1. metal-insulator-metal stack (amorphous ZrO₂, TiN(001) electrodes, O excess of 5.2 atoms/nm²), Zr atom (bonded to 5 O at 2.08 to 2.18 Å, 1 F at 2.24 Å and 1 N at 2.73 Å; bonded to the added F; 2.7 Å into the amorphous ZrO2 from the electrode's outer plane) at F on O's site (1.9 Å into the amorphous ZrO2 from the electrode's outer plane) in a stack: LAK ΔSCF on r2SCAN geometries (remark: atoms' shifts narrowly missed their lab check; one small model of the interface; a final state screened by an electron from the metal, up to 1 eV under the poorly screened one; the oxide's binding energies are probably too high) difference of the Zr 3d binding energy from that of gaseous ZrF4 (the solid's counted from the Fermi level, and the gas's from the vacuum level) -8.69 eV